Computed values

| Compound | Symmetry | Case | Theory | Result |
|---|---|---|---|---|
| Ti3C | Immm | isolated Rh impurity | r²SCAN | dilute heat of solution of Rh -0.22 eV; Rh dissolution enthalpy under solute-saturated conditions 1.78 eV; ΔV_rel(Rh) -5.6 Å³ |
| Ta3Zr3N | Fd-3m | Be in an interstitial position (Be_i) | r²SCAN | binding energy Eb of one inserted Be atom -1.68 eV; volume occupied by a single inserted Be atom 9.0 Å³; change in total magnetic moment of the cell on adding one Be atom 0.00 Bohr magnetons |
| MoBi6O12 | R-3 | elements: metals | r²SCAN | E_form of the lowest-energy stoichiometric antisite pair 0.69 eV |
| OsSbTe | P21/c | - | HSE | theoretical band-gap energy 1.66 eV |